{"formula": "a-In-Zn-O (cation ratio In:Zn = 1:3)", "case": "O atom (bonded to 4 Zn; 3.10 Å from the defect) at two interstitial H from a split H2 (charge 0; as one H on metal and a hydroxyl; the metals nearest to either H are Zn at 1.6 Å, Zn at 1.7 Å, Zn at 2.5 Å, Zn at 2.5 Å and In at 2.7 Å)", "xc": "r²SCAN", "remark": "not checked against measurements; a learned potential made the glass; includes a lasting rearrangement of the glass; with the core hole its sign may differ", "initial-state contribution to the O 1s binding energy shift from the average over O atoms in the defect-free film [eV]": -0.08, "initial-state contribution to the O 1s binding energy shift, referenced to the same atom with no defect present [eV]": -0.08}
{"formula": "a-InGaZnO (In:Ga:Zn = 2:3:1)", "case": "O atom (bonded to 1 In and 2 Zn; 3.30 Å from the defect) at an O vacancy (charge 0; the missing O was bonded to 1 In, 1 Ga and 2 Zn; nearest metals Ga at 1.3 Å, Zn at 1.8 Å, Zn at 1.9 Å, In at 2.4 Å and In at 3.3 Å)", "xc": "r²SCAN", "remark": "not checked against measurements; a learned potential made the glass; with the core hole its sign may differ", "initial-state contribution to the O 1s binding energy shift from the average over O atoms in the defect-free film [eV]": -0.28, "initial-state contribution to the O 1s binding energy shift, referenced to the same atom with no defect present [eV]": 0.03}
{"formula": "a-InGaZnO (In:Ga:Zn = 1:3:2)", "case": "O atom (bonded to 2 Ga and 1 Zn; 3.50 Å from the defect) at interstitial H (charge -1; as H on metal; nearest metals In at 1.8 Å, In at 2.3 Å, Ga at 2.4 Å, Ga at 2.7 Å and Ga at 3.1 Å)", "xc": "r²SCAN", "remark": "not checked against measurements; a learned potential made the glass; usually not the lowest form at this charge; includes a lasting rearrangement of the glass; without the cell's charged background, about 0.2 eV higher per unit of positive charge; with the core hole its sign may differ", "initial-state contribution to the O 1s binding energy shift from the average over O atoms in the defect-free film [eV]": -0.10, "initial-state contribution to the O 1s binding energy shift, referenced to the same atom with no defect present [eV]": 0.05}
{"formula": "a-InGaZnO (In:Ga:Zn = 3:2:1)", "case": "O atom (bonded to 3 In and 1 Ga; 2.73 Å from the defect) at an O vacancy holding two H (charge 0; as two H on metals; the missing O was bonded to 2 In and 1 Ga; nearest metals Ga at 2.0 Å, In at 2.0 Å, In at 2.2 Å, Ga at 3.2 Å and Ga at 3.4 Å)", "xc": "r²SCAN", "remark": "not checked against measurements; a learned potential made the glass; with the core hole its sign may differ", "initial-state contribution to the O 1s binding energy shift from the average over O atoms in the defect-free film [eV]": 0.08, "initial-state contribution to the O 1s binding energy shift, referenced to the same atom with no defect present [eV]": -0.05}
{"formula": "a-In-Ga-O (cation ratio In:Ga = 2:1)", "case": "O atom (bonded to 4 In; 3.86 Å from the defect) at an O vacancy (charge 0; the missing O was bonded to 2 In and 1 Ga; nearest metals In at 1.9 Å, In at 2.1 Å, Ga at 2.2 Å, In at 3.6 Å and In at 3.6 Å)", "xc": "r²SCAN", "remark": "not checked against measurements; a learned potential made the glass; it may ionize in a larger cell; with the core hole its sign may differ", "initial-state contribution to the O 1s binding energy shift from the average over O atoms in the defect-free film [eV]": 0.21, "initial-state contribution to the O 1s binding energy shift, referenced to the same atom with no defect present [eV]": 0.05}
{"formula": "a-Ga-Zn-O (cation ratio Ga:Zn = 1:5)", "case": "O atom (bonded to 4 Zn; to 5 Zn without the defect; 3.02 Å from the defect) at interstitial H (charge +1; as a hydroxyl; nearest metals Zn at 2.5 Å, Zn at 2.5 Å, Zn at 2.6 Å, Zn at 2.8 Å and Zn at 2.9 Å)", "xc": "r²SCAN", "remark": "not checked against measurements; a learned potential made the glass; includes a lasting rearrangement of the glass; without the cell's charged background, about 0.2 eV higher per unit of positive charge; with the core hole its sign may differ", "initial-state contribution to the O 1s binding energy shift from the average over O atoms in the defect-free film [eV]": 0.27, "initial-state contribution to the O 1s binding energy shift, referenced to the same atom with no defect present [eV]": 0.09}
{"formula": "a-In-Zn-O (cation ratio In:Zn = 1:1)", "case": "O atom (bonded to 1 In and 2 Zn; 2.90 Å from the defect) at an O vacancy (charge +2; the missing O was bonded to 4 In; nearest metals In at 1.7 Å, In at 2.5 Å, In at 2.7 Å, In at 2.7 Å and Zn at 3.5 Å)", "xc": "r²SCAN", "remark": "not checked against measurements; a learned potential made the glass; the structure isn't a minimum in HSE06; without the cell's charged background, about 0.2 eV higher per unit of positive charge; with the core hole its sign may differ", "initial-state contribution to the O 1s binding energy shift from the average over O atoms in the defect-free film [eV]": -0.11, "initial-state contribution to the O 1s binding energy shift, referenced to the same atom with no defect present [eV]": -0.05}
{"formula": "amorphous In-Ga-Zn oxide (In:Ga:Zn = 1:1:2)", "case": "O atom (bonded to 2 In and 2 Zn; 3.18 Å from the defect) at an O vacancy holding one H (charge +1; as H on metal; the missing O was bonded to 2 In and 2 Zn; nearest metals Zn at 1.7 Å, In at 2.2 Å, In at 2.5 Å, Zn at 2.7 Å and Ga at 3.2 Å)", "xc": "r²SCAN", "remark": "not checked against measurements; a learned potential made the glass; without the cell's charged background, about 0.2 eV higher per unit of positive charge; with the core hole its sign may differ", "initial-state contribution to the O 1s binding energy shift from the average over O atoms in the defect-free film [eV]": -0.36, "initial-state contribution to the O 1s binding energy shift, referenced to the same atom with no defect present [eV]": -0.32}
{"formula": "a-InGaZnO (In:Ga:Zn = 3:1:1)", "case": "O atom (bonded to 3 In and 1 Ga; 2.90 Å from the defect) at an O vacancy holding one H (charge +1; as H on metal; the missing O was bonded to 3 In; nearest metals In at 2.0 Å, In at 2.1 Å, In at 2.3 Å, Zn at 2.8 Å and Ga at 3.3 Å)", "xc": "r²SCAN", "remark": "not checked against measurements; a learned potential made the glass; includes a lasting rearrangement of the glass; without the cell's charged background, about 0.2 eV higher per unit of positive charge; with the core hole its sign may differ", "initial-state contribution to the O 1s binding energy shift from the average over O atoms in the defect-free film [eV]": 0.48, "initial-state contribution to the O 1s binding energy shift, referenced to the same atom with no defect present [eV]": 0.12}
{"formula": "a-Ga-Zn-O (cation ratio Ga:Zn = 2:1)", "case": "O atom (neighbours Ga at 1.81 Å (which has 4 O), Zn at 1.93 Å (4 O), Ga at 1.93 Å (5 O); 3.43 Å from the defect) at an O vacancy (charge +2; the missing O was bonded to 2 Ga and 1 Zn; nearest metals Ga at 1.9 Å, Ga at 2.0 Å, Zn at 2.0 Å, Zn at 3.2 Å and Ga at 3.3 Å)", "xc": "r²SCAN", "remark": "not checked against measurements; a learned potential made the glass; includes a lasting rearrangement of the glass; without the cell's charged background, about 0.2 eV higher per unit of positive charge; with the core hole its sign may differ", "initial-state contribution to the O 1s binding energy shift from the average over O atoms in the defect-free film [eV]": -0.47, "initial-state contribution to the O 1s binding energy shift, referenced to the same atom with no defect present [eV]": -0.59}
{"formula": "amorphous In-Ga oxide (In:Ga = 1:1)", "case": "O atom (bonded to 2 In and 1 Ga; 3.73 Å from the defect) at interstitial H (charge +1; as a hydroxyl; nearest metals Ga at 2.4 Å, Ga at 2.5 Å, Ga at 2.5 Å, Ga at 2.6 Å and In at 3.2 Å)", "xc": "r²SCAN", "remark": "not checked against measurements; a learned potential made the glass; without the cell's charged background, about 0.2 eV higher per unit of positive charge; with the core hole its sign may differ", "initial-state contribution to the O 1s binding energy shift from the average over O atoms in the defect-free film [eV]": -0.08, "initial-state contribution to the O 1s binding energy shift, referenced to the same atom with no defect present [eV]": 0.15}
{"formula": "a-Ga-Zn-O (cation ratio Ga:Zn = 1:2)", "case": "O atom (bonded to 4 Zn; 3.43 Å from the defect) at interstitial H (charge +1; as a hydroxyl; nearest metals Ga at 2.5 Å, Zn at 2.6 Å, Zn at 2.7 Å, Ga at 2.8 Å and Zn at 3.0 Å)", "xc": "r²SCAN", "remark": "not checked against measurements; a learned potential made the glass; includes a lasting rearrangement of the glass; without the cell's charged background, about 0.2 eV higher per unit of positive charge; with the core hole its sign may differ", "initial-state contribution to the O 1s binding energy shift from the average over O atoms in the defect-free film [eV]": 0.17, "initial-state contribution to the O 1s binding energy shift, referenced to the same atom with no defect present [eV]": 0.10}
{"formula": "amorphous InGaZnO4 (cooled at 270 K/ps)", "case": "O atom (bonded to 1 Ga and 2 Zn; to 1 Ga and 3 Zn without the defect; 3.12 Å from the defect) at an O vacancy with one H 3.6 Å away (charge -1; as H on metal; the missing O was bonded to 2 In and 1 Ga; the metals nearest to the vacant site are Zn at 1.5 Å, In at 1.9 Å, Zn at 2.1 Å, Zn at 2.6 Å and Ga at 3.0 Å)", "xc": "r²SCAN", "remark": "not checked against measurements; a learned potential made the glass; metals trap two of the electrons, and in HSE06 such forms are almost never as stable as charge +1; includes a lasting rearrangement of the glass; without the cell's charged background, about 0.2 eV higher per unit of positive charge; with the core hole its sign may differ", "initial-state contribution to the O 1s binding energy shift from the average over O atoms in the defect-free film [eV]": -0.24, "initial-state contribution to the O 1s binding energy shift, referenced to the same atom with no defect present [eV]": -0.42}
{"formula": "a-In-Zn-O (cation ratio In:Zn = 1:2)", "case": "O atom (bonded to 2 In and 2 Zn; 3.60 Å from the defect) at interstitial H (charge +1; as a hydroxyl; nearest metals Zn at 2.3 Å, Zn at 2.5 Å, In at 2.7 Å, In at 2.7 Å and In at 2.7 Å)", "xc": "r²SCAN", "remark": "not checked against measurements; a learned potential made the glass; without the cell's charged background, about 0.2 eV higher per unit of positive charge; with the core hole its sign may differ", "initial-state contribution to the O 1s binding energy shift from the average over O atoms in the defect-free film [eV]": 0.15, "initial-state contribution to the O 1s binding energy shift, referenced to the same atom with no defect present [eV]": 0.03}
{"formula": "amorphous Ga-Zn oxide (Ga:Zn = 5:1)", "case": "O atom (bonded to 3 Ga; 3.36 Å from the defect) at an O vacancy (charge +2; the missing O was bonded to 3 Ga; nearest metals Ga at 1.8 Å, Ga at 2.4 Å, Ga at 2.6 Å, Ga at 2.9 Å and Ga at 3.3 Å)", "xc": "r²SCAN", "remark": "not checked against measurements; a learned potential made the glass; includes a lasting rearrangement of the glass; without the cell's charged background, about 0.2 eV higher per unit of positive charge; with the core hole its sign may differ", "initial-state contribution to the O 1s binding energy shift from the average over O atoms in the defect-free film [eV]": 0.18, "initial-state contribution to the O 1s binding energy shift, referenced to the same atom with no defect present [eV]": -0.06}
{"formula": "a-InGaZnO (In:Ga:Zn = 5:1:6)", "case": "O atom (bonded to 2 In and 2 Ga; 3.56 Å from the defect) at an O vacancy (charge 0; the missing O was bonded to 3 In; nearest metals In at 1.5 Å, In at 2.2 Å, In at 2.6 Å, In at 3.5 Å and Zn at 3.5 Å)", "xc": "r²SCAN", "remark": "not checked against measurements; a learned potential made the glass; includes a lasting rearrangement of the glass; with the core hole its sign may differ", "initial-state contribution to the O 1s binding energy shift from the average over O atoms in the defect-free film [eV]": 0.79, "initial-state contribution to the O 1s binding energy shift, referenced to the same atom with no defect present [eV]": -0.14}
{"formula": "amorphous In-Ga oxide (In:Ga = 1:5)", "case": "O atom (bonded to 3 Ga; to 2 Ga without the defect; 3.50 Å from the defect) at an O vacancy holding one H (charge -1; as H on metal; the missing O was bonded to 3 Ga; nearest metals Ga at 1.4 Å, Ga at 1.9 Å, Ga at 2.0 Å, Ga at 3.2 Å and Ga at 3.5 Å)", "xc": "r²SCAN", "remark": "not checked against measurements; a learned potential made the glass; metals trap two of the electrons, and in HSE06 such forms are almost never as stable as charge +1; without the cell's charged background, about 0.2 eV higher per unit of positive charge; with the core hole its sign may differ", "initial-state contribution to the O 1s binding energy shift from the average over O atoms in the defect-free film [eV]": -0.26, "initial-state contribution to the O 1s binding energy shift, referenced to the same atom with no defect present [eV]": 0.14}
{"formula": "a-In-Ga-O (cation ratio In:Ga = 3:1)", "case": "O atom (bonded to 3 In; 3.11 Å from the defect) at an O vacancy holding two H (charge 0; as two H on metals; the missing O was bonded to 4 In; nearest metals In at 2.2 Å, In at 2.2 Å, In at 2.2 Å, In at 2.4 Å and In at 3.7 Å)", "xc": "r²SCAN", "remark": "not checked against measurements; a learned potential made the glass; with the core hole its sign may differ", "initial-state contribution to the O 1s binding energy shift from the average over O atoms in the defect-free film [eV]": -0.22, "initial-state contribution to the O 1s binding energy shift, referenced to the same atom with no defect present [eV]": -0.12}
{"formula": "amorphous In-Ga-Zn oxide (In:Ga:Zn = 1:4:1)", "case": "O atom (of a hydroxyl; neighbours Ga at 2.00 Å (which has 5 O), Zn at 2.00 Å (4 O), Zn at 2.12 Å (4 O); H at 0.981 Å; 0.98 Å from the defect) at interstitial H (charge -1; as a hydroxyl; nearest metals Zn at 2.4 Å, Ga at 2.5 Å, Zn at 2.6 Å, Ga at 2.6 Å and In at 3.1 Å)", "xc": "r²SCAN", "remark": "not checked against measurements; a learned potential made the glass; metals trap two of the electrons, and in HSE06 such forms are almost never as stable as charge +1; includes a lasting rearrangement of the glass; without the cell's charged background, about 0.2 eV higher per unit of positive charge; with the core hole its sign may differ", "initial-state contribution to the O 1s binding energy shift from the average over O atoms in the defect-free film [eV]": 0.61, "initial-state contribution to the O 1s binding energy shift, referenced to the same atom with no defect present [eV]": 1.06}
{"formula": "amorphous Ga2O3", "case": "O atom (bonded to 3 Ga; 2.54 Å from the defect) at an O vacancy holding one H (charge -1; as H on metal; the missing O was bonded to 3 Ga; nearest metals Ga at 1.5 Å, Ga at 1.8 Å, Ga at 2.2 Å, Ga at 3.3 Å and Ga at 3.4 Å)", "xc": "r²SCAN", "remark": "not checked against measurements; a learned potential made the glass; metals trap two of the electrons; without the cell's charged background, about 0.2 eV higher per unit of positive charge; with the core hole its sign may differ", "initial-state contribution to the O 1s binding energy shift from the average over O atoms in the defect-free film [eV]": 0.21, "initial-state contribution to the O 1s binding energy shift, referenced to the same atom with no defect present [eV]": -0.27}
{"formula": "a-InGaZnO (In:Ga:Zn = 2:1:3)", "case": "O atom (bonded to 1 In and 2 Zn; 2.78 Å from the defect) at an O vacancy (charge +2; the missing O was bonded to 2 Ga and 2 Zn; nearest metals Ga at 2.1 Å, Zn at 2.2 Å, Zn at 2.4 Å, Ga at 2.4 Å and Zn at 3.2 Å)", "xc": "r²SCAN", "remark": "not checked against measurements; a learned potential made the glass; without the cell's charged background, about 0.2 eV higher per unit of positive charge; with the core hole its sign may differ", "initial-state contribution to the O 1s binding energy shift from the average over O atoms in the defect-free film [eV]": -0.42, "initial-state contribution to the O 1s binding energy shift, referenced to the same atom with no defect present [eV]": 0.26}
{"formula": "amorphous In-Zn oxide (In:Zn = 1:5)", "case": "O atom (bonded to 3 In and 1 Zn; 3.88 Å from the defect) at interstitial H (charge -1; as a hydroxyl; nearest metals Zn at 2.5 Å, Zn at 2.5 Å, Zn at 2.6 Å, Zn at 2.7 Å and In at 2.9 Å)", "xc": "r²SCAN", "remark": "not checked against measurements; a learned potential made the glass; it may ionize in a larger cell; metals trap two of the electrons, and in HSE06 such forms are almost never as stable as charge +1; includes a lasting rearrangement of the glass; without the cell's charged background, about 0.2 eV higher per unit of positive charge; with the core hole its sign may differ", "initial-state contribution to the O 1s binding energy shift from the average over O atoms in the defect-free film [eV]": 0.28, "initial-state contribution to the O 1s binding energy shift, referenced to the same atom with no defect present [eV]": -0.05}
{"formula": "a-InGaZnO (In:Ga:Zn = 2:1:2)", "case": "O atom (bonded to 2 In and 1 Ga; 3.44 Å from the defect) at interstitial H (charge -1; as a hydroxyl; nearest metals Ga at 2.3 Å, Ga at 2.5 Å, Ga at 2.6 Å, Zn at 2.6 Å and In at 2.6 Å)", "xc": "r²SCAN", "remark": "not checked against measurements; a learned potential made the glass; metals trap two of the electrons, and in HSE06 such forms are almost never as stable as charge +1; includes a lasting rearrangement of the glass; without the cell's charged background, about 0.2 eV higher per unit of positive charge; with the core hole its sign may differ", "initial-state contribution to the O 1s binding energy shift from the average over O atoms in the defect-free film [eV]": -0.63, "initial-state contribution to the O 1s binding energy shift, referenced to the same atom with no defect present [eV]": -0.37}
{"formula": "a-InGaZnO (In:Ga:Zn = 1:2:1)", "case": "O atom (bonded to 1 In, 1 Ga and 1 Zn; 2.75 Å from the defect) at an O vacancy holding one H (charge +1; as H on metal; the missing O was bonded to 1 In and 2 Ga; nearest metals Ga at 1.8 Å, In at 2.3 Å, Zn at 2.8 Å, Zn at 2.8 Å and Zn at 3.1 Å)", "xc": "r²SCAN", "remark": "not checked against measurements; a learned potential made the glass; without the cell's charged background, about 0.2 eV higher per unit of positive charge; with the core hole its sign may differ", "initial-state contribution to the O 1s binding energy shift from the average over O atoms in the defect-free film [eV]": -0.06, "initial-state contribution to the O 1s binding energy shift, referenced to the same atom with no defect present [eV]": -0.05}
{"formula": "a-InGaZnO (In:Ga:Zn = 10:1:1)", "case": "O atom (bonded to 4 In; 3.20 Å from the defect) at an O vacancy holding two H (charge 0; as two H on metals; the missing O was bonded to 2 In and 1 Ga; nearest metals In at 1.8 Å, In at 2.1 Å, Ga at 2.9 Å, In at 3.2 Å and In at 3.5 Å)", "xc": "r²SCAN", "remark": "not checked against measurements; a learned potential made the glass; with the core hole its sign may differ", "initial-state contribution to the O 1s binding energy shift from the average over O atoms in the defect-free film [eV]": 0.20, "initial-state contribution to the O 1s binding energy shift, referenced to the same atom with no defect present [eV]": 0.16}
{"formula": "a-InGaZnO (In:Ga:Zn = 4:1:1)", "case": "O atom (bonded to 3 In and 1 Zn; 2.89 Å from the defect) at interstitial H (charge -1; as a hydroxyl; nearest metals In at 2.6 Å, In at 2.7 Å, In at 2.8 Å, Zn at 3.2 Å and In at 3.2 Å)", "xc": "r²SCAN", "remark": "not checked against measurements; a learned potential made the glass; it may ionize in a larger cell; metals trap two of the electrons, and in HSE06 such forms are almost never as stable as charge +1; without the cell's charged background, about 0.2 eV higher per unit of positive charge; with the core hole its sign may differ", "initial-state contribution to the O 1s binding energy shift from the average over O atoms in the defect-free film [eV]": 0.18, "initial-state contribution to the O 1s binding energy shift, referenced to the same atom with no defect present [eV]": -0.03}
{"formula": "a-In-Ga-O (cation ratio In:Ga = 1:2)", "case": "O atom (bonded to 1 In and 2 Ga; 2.75 Å from the defect) at interstitial H (charge -1; as a hydroxyl; nearest metals Ga at 2.4 Å, In at 2.6 Å, Ga at 2.7 Å, Ga at 2.8 Å and Ga at 3.1 Å)", "xc": "r²SCAN", "remark": "not checked against measurements; a learned potential made the glass; metals trap two of the electrons, and in HSE06 such forms are almost never as stable as charge +1; includes a lasting rearrangement of the glass; without the cell's charged background, about 0.2 eV higher per unit of positive charge; with the core hole its sign may differ", "initial-state contribution to the O 1s binding energy shift from the average over O atoms in the defect-free film [eV]": -0.32, "initial-state contribution to the O 1s binding energy shift, referenced to the same atom with no defect present [eV]": -0.43}
{"formula": "In2O3 in the amorphous phase", "case": "O atom (bonded to 4 In; 3.07 Å from the defect) at an O vacancy (charge 0; the missing O was bonded to 4 In; nearest metals In at 1.7 Å, In at 2.0 Å, In at 2.3 Å, In at 2.7 Å and In at 3.4 Å)", "xc": "r²SCAN", "remark": "not checked against measurements; a learned potential made the glass; with the core hole its sign may differ", "initial-state contribution to the O 1s binding energy shift from the average over O atoms in the defect-free film [eV]": 0.45, "initial-state contribution to the O 1s binding energy shift, referenced to the same atom with no defect present [eV]": 0.16}
{"formula": "a-InGaZnO (In:Ga:Zn = 2:1:1)", "case": "O atom (bonded to 2 In, 1 Ga and 1 Zn; 3.35 Å from the defect) at an O vacancy holding two H (charge 0; as two H on metals; the missing O was bonded to 3 In; nearest metals In at 1.9 Å, In at 2.1 Å, In at 2.3 Å, In at 3.1 Å and Ga at 3.4 Å)", "xc": "r²SCAN", "remark": "not checked against measurements; a learned potential made the glass; with the core hole its sign may differ", "initial-state contribution to the O 1s binding energy shift from the average over O atoms in the defect-free film [eV]": 0.16, "initial-state contribution to the O 1s binding energy shift, referenced to the same atom with no defect present [eV]": 0.33}
{"formula": "a-InGaZnO (In:Ga:Zn = 1:3:6)", "case": "O atom (bonded to 1 Ga and 2 Zn; 2.77 Å from the defect) at interstitial H (charge +1; as a hydroxyl; nearest metals Zn at 2.3 Å, Zn at 2.4 Å, Ga at 2.5 Å, Zn at 2.6 Å and Ga at 2.7 Å)", "xc": "r²SCAN", "remark": "not checked against measurements; a learned potential made the glass; without the cell's charged background, about 0.2 eV higher per unit of positive charge; with the core hole its sign may differ", "initial-state contribution to the O 1s binding energy shift from the average over O atoms in the defect-free film [eV]": -0.22, "initial-state contribution to the O 1s binding energy shift, referenced to the same atom with no defect present [eV]": -0.12}
{"formula": "a-InGaZnO (In:Ga:Zn = 5:1:3)", "case": "O atom (bonded to 2 In and 1 Zn; to 2 In and 2 Zn without the defect; 2.77 Å from the defect) at interstitial H (charge +1; as a hydroxyl; nearest metals Zn at 2.4 Å, Zn at 2.5 Å, Zn at 2.5 Å, In at 2.6 Å and In at 2.7 Å)", "xc": "r²SCAN", "remark": "not checked against measurements; a learned potential made the glass; the structure isn't a minimum in HSE06; includes a lasting rearrangement of the glass; without the cell's charged background, about 0.2 eV higher per unit of positive charge; with the core hole its sign may differ", "initial-state contribution to the O 1s binding energy shift from the average over O atoms in the defect-free film [eV]": -0.29, "initial-state contribution to the O 1s binding energy shift, referenced to the same atom with no defect present [eV]": -0.53}